DFT results

Within rev-vdW-DF2, CF2 on Ir(100) is found to have a d_min(C–Ir), adsorbate C to surface Ir of 2.08 Å and an adsorbate F–C bond length of 1.36 Å.